{"compound": "FeCo2Al4", "space_group": "I4/mmm", "method": "TM", "electronic DOS in a window of about ±0.4 eV centered on the Fermi energy [states/eV per atom]": 0.428, "spin polarization around the Fermi energy [%]": 4.51, "maximum site-projected spin moment [μB]": 0.200}